Calculated properties

When HfTi3O8 (space group Immm, no. 71) is calculated with PBE (remark: doubtful: the cell and its end members may not have kept one structure), the TiO2–HfO2 mixing energy (P42/mnm endmembers as reference) is 16.66 meV/atom.